With r2SCAN-D4//ωB97X-D3(BJ), we obtain for gaseous V(O)Me2 (name: dimethyloxovanadium) (remark: not checked against measurements) a vertical ionization energy of 8.21 eV, an adiabatic ionization energy of 7.98 eV, a vertical electron affinity of 0.73 eV, an adiabatic electron affinity of 1.32 eV and an anion vertical detachment energy of 1.78 eV.

With DD-RSH-CAM, we obtain for interstitial Co in MgO (Fm-3m) a distance from the Co atom to its nearest neighbour, O (charge +3) of 1.74 Å, a distance from the Co atom to its nearest neighbour, O (charge +2) of 1.87 Å, a distance from the Co atom to its nearest neighbour, O (charge +1) of 1.75 Å, a distance from the Co atom to its nearest neighbour, O (charge 0) of 1.78 Å and a distance from the Co atom to its nearest neighbour, O (charge -1) of 1.86 Å.

With transition-state theory on ωB97M-V//r2SCAN+rVV10, we obtain for the reaction [C5H13O2Si]* + Ru(EtCp)2 → EtCp* + [C5H13O2Si]Ru(EtCp)* (Ru(EtCp)2 = bis(ethylcyclopentadienyl)ruthenium) at a full inhibitor layer of trimethoxy(propyl)silane (bound by Si(nPr)(OMe)3 + H* → SiC5H13O2* + CH4O; 2.5 per nm²) on a-HfO2 (6.7 OH/nm²) (10 Pa gas pressure, 1.19 nm² cell) (remark: not checked against measurements; from a constrained structure, not a true saddle; one patch of a glass that a learned potential made; the final products' energy is unknown; with estimated vibrations) a log10 of the net rate per site in s⁻¹, ignoring competing reactions (150 °C) of -49.1, a log10 of the net rate per site in s⁻¹, ignoring competing reactions (250 °C) of -40.1 and a log10 of the net rate per site in s⁻¹, ignoring competing reactions (350 °C) of -34.0.

Calculations on the band of the antisymmetric N-H stretch of hydrogen-bonded NH2 bonded to Si (one mode per cell) at the reacting site after the step N-H* + Hf(NEtMe)4 → N-Hf(NEtMe)3* + HNEtMe on α-cristobalite SiO2(101) surface with 4.9 NH2/nm² (1.6 nm² surface cell) with rev-vdW-DF2 (remark: not checked against measurements; one of several forms of this termination; the product may have lower forms) yield an infrared intensity (per cell, field normal to the surface) of 45 km/mol.

Calculations on the formation of WO2(SiCl3)Cl from WO2Cl2 and SiCl2 via gas-phase insertion with PBE0-D3(BJ)//ωB97X-D3(BJ) (remark: the same calculation in ωB97M-V missed its lab check on transition metals' reaction enthalpies) yield a reaction enthalpy at 298 K of -121.8 kJ/mol.

Calculations on N2O adsorbed on the clean RuAl(110) surface (coverage 1.00 per nm², reacted: split into N2 (on Ru) and O (on Al and Ru), 1 N-O bond opened) with rev-vdW-DF2 (remark: the same calculation in r2SCAN+rVV10 missed its lab check; other products may be lower) yield a reactive adsorption energy from the gas (negative if exothermic) of -4.47 eV.

Calculations on the removal of one surface atom as Cu(g) on initially bare Cu(111), after adsorbing 1.5 S per nm² (0.66 nm² cell) with RPBE//r2SCAN+rVV10 (remark: not checked against measurements; an upper bound) yield a removal energy (at the easiest site found, with any ligands taken from the surface) of 3.55 eV.

With RPBE ΔSCF on r2SCAN+rVV10 geometries, we obtain for a C atom (in C3H8N; bonded to 3 H and C) of the adsorbed product of the step Hf(NEtMe)4 → Hf(NEtMe)3* + NEtMe* on clean TiN(100) surface (θ = 0.86 nm⁻²) (remark: its lab check passed, but had no case like this; the product may have lower forms; the hole is probably overscreened in this small cell) a core-level C 1s binding energy (from the Fermi level, calibrated to one measured line) of 285.77 eV.

Calculations on the reaction WF6 → WF5* + F* at a full inhibitor layer of bis(dimethylamino)dimethylsilane (bound by SiMe2(NMe2)2 + H* → SiC4H12N* + C2H7N; 1.8 per nm²) on amorphous Al2O3 with 7.2 OH per nm² (1.11 nm² cell) with rev-vdW-DF2//r2SCAN+rVV10 (remark: not checked against measurements; from a constrained structure, not a true saddle; one patch of a glass that a learned potential made; other bonds change too; the slab has a lower form; the top may be a constrained point on the way into the layer) yield a transition-state energy (relative to the separated reactants) of -0.04 eV and a shift of the transition-state energy by the inhibitor (inhibited less uninhibited surface, each at its best site) of 1.06 eV.

With scalar-relativistic r2SCAN, we obtain for the isolated neutral Ti–Au diatomic system (lowest electronic state found, classical scattering, repulsive part of the potential, vs. center-of-mass energy) (remark: not checked against measurements) a momentum-transfer cross section (at 100 eV) of 4.33 Å², a momentum-transfer cross section (at 300 eV) of 2.77 Å², a momentum-transfer cross section (at 1000 eV) of 1.57 Å² and a momentum-transfer cross section (at 3000 eV) of 0.843 Å².

With r2SCAN+rVV10, we obtain for the reaction In(CH3)3(g) → In(CH3)2* + CH3* (dissociative adsorption) at two atoms of one trimer (bare As and bare As) on clean GaAs(111)B-2×2 (1.66 nm² cell) (remark: not checked against measurements) an adsorption energy before reaction (negative if bound) of -0.59 eV and a reaction energy (from the separated reactants to the product, at the best site found) of -1.20 eV.

With PBEsol + non-self-consistent spin-orbit coupling on rescaled r2SCAN geometries, we obtain for an isolated 1.12 nm thick (10-10) slab of hexagonal MoP (P-6m2) (8 atomic planes, asymmetric terminations, P-terminated upper surface with an ordered array of 9.7 N adatoms per nm², 300 K, current parallel to [1-210]) (remark: not checked against measurements) a ballistic conductance per width of 8.29 G₀/nm, a ballistic conductance per cross-sectional area of 0.577 ×10¹⁵ S/m², a ratio to the bulk's ballistic conductance per area of 0.920, a ratio to the bulk's conductivity (at the same constant relaxation time) of 0.719 and a ratio to the clean film's ballistic conductance (along the same crystal direction) of 1.03.

Calculations on Hdmap adsorbed on Al/Ni-terminated NiAl(110) (Hdmap: 1-dimethylamino-2-propanol) with rev-vdW-DF2 yield a zero-point energy change on adsorption of 0.02 eV, a net Bader charge on the adsorbate of -0.13 e, a work function change on adsorption (one adsorbate per 0.94 nm²) of -1.56 eV and a highest harmonic wavenumber of the adsorbate of 3021 cm-1.

Calculations on a C atom (bonded to 2 H, C and Al; one of 2 alike) of intact adsorbed AlEt3 on pristine CoSi2(111) terminated by a complete Si–Co–Si triple layer (θ = 0.91 nm⁻²) with PBEsol ΔSCF on r2SCAN+rVV10 geometries (remark: not checked against measurements; at best metastable, as a reacted form is lower) yield a core-level C 1s binding-energy shift (relative to C bonded to 2 H, C and Al in gaseous AlEt3, after adding the adsorbate-free surface's work function) of -1.26 eV.

With rev-vdW-DF2//r2SCAN+rVV10, we obtain for the etch step *RhCl2 + *Cl → RhCl3(g) (the Rh is an adatom, and takes Cl from the terrace) on Rh(111) with a terrace Cl coverage of 4.0 nm⁻² (0.99 nm² supercell) (remark: not checked against measurements; a higher saddle may lie on the way; its electronic state is in doubt; r2SCAN+rVV10's magnetism here may be an artefact) an activation barrier of 0.25 eV and a reverse barrier (from the adsorbed products) of 0.05 eV.

Calculations on the aqueous conversion of [Y(OH)3(H2O)4] (capped octahedral, singlet) to [Y(OH)3(H2O)3] (octahedral, singlet) (stoichiometry completed with H₂O(l)) with PBE0-D3(BJ)/SMD//B3LYP-D4 with no outer waters (remark: not checked against measurements) yield a standard Gibbs energy change at 25 °C of -19.6 kJ/mol.